Q: What does HSE06@PBE give for SnPbBr4 (P2/m) (+3.6% shear strain between [010] and [001])?
A: The theoretical band gap is 2.73 eV.

Q: What does PBE+D3 give for GeSSe (P3m1, #156) (ε_[1-100] = -0.5%, uniaxial)?
A: The volume is 21.6 Å³ per atom.

Task: estimate the CHGNet 0.3.0 (machine-learned potential) result for Cd4P6ICl (C2) (-0.8% biaxial strain in the (010) plane).
Answer: energy relative to the unstrained cell 0.237 meV/atom and mean in-plane stress, positive in tension -0.195 GPa

Task: estimate the PBE result for delafossite YCuO2 (R-3m, #166).
Answer: volume 15.7 Å³ per atom

Task: estimate the r2SCAN+D3(BJ) result for α-BiI (C2/m) (+2.4% shear strain between [010] and [100]).
Answer: mean distance to the nearest neighbour 3.076 Å, shortest distance from Bi to its first shell of neighbours 3.023 Å and longest distance from Bi to its first shell of neighbours 3.131 Å

Task: estimate the PBE result for IrFe2Ta3C (Fd-3m, #227).
Answer: largest spin moment on one atom 0.000 μB

Task: estimate the LDA result for a free-standing 2D crystal of indium(II) selenide (-0.75% in-plane biaxial strain).
Answer: hole mass (harmonic mean over directions) 3.906 m_e

Task: estimate the PBEsol result for VMgAsO6 (Cm, #8) (ε_[001] = +1.5%, uniaxial).
Answer: volume 12.5 Å³ per atom

Task: estimate the LDA+U result for sodium ferrite (C2/m, #12) ((100) plane strained biaxially by -0.5%).
Answer: largest spin moment on one atom 4.144 μB
Measurements on unstrained NaFeO2 (β, Pna21) find an ordered moment of 4.2 μB (for Fe, 290 K).

Task: estimate the GFN1-xTB (tight binding) result for AlGa7P2As6 (R3, #146) ((0001) plane strained biaxially by +1.2%).
Answer: energy relative to the unstrained cell 2.351 meV/atom and mean in-plane stress, positive in tension 1.431 GPa

Q: What does LDA give for graphite (C) (P63/mmc) (remark: doubtful)?
A: The lowest optical phonon at the zone centre (negative if imaginary) is 38.86 cm⁻¹.

Task: estimate the PBEsol result for NiAs-type NiBi (P6_3/mmc, #194).
Answer: density of states within about 0.2 eV of the Fermi level 0.659 states/eV per atom and mean Fermi velocity 5.794 10⁵ m/s

Task: estimate the PW91 result for WGePt (I4mm, #107).
Answer: density of states within about 0.2 eV of the Fermi level 0.581 states/eV per atom and mean Fermi velocity 4.124 10⁵ m/s

Q: What does PET-OMat-S (machine-learned potential) give for Fe2Mo (P63/mmc) (+3% biaxial strain in the (10-10) plane)?
A: The volume is 12.6 Å³ per atom.

Q: What does LDA give for Al3B5Sb8 (Imm2, #44)?
A: The volume is 23.5 Å³ per atom.

Task: estimate the r²SCAN result for ordered Mg0.5Cd0.5Se (R3m, #160) ((10-10) plane strained biaxially by +1%).
Answer: static dielectric constant 8.2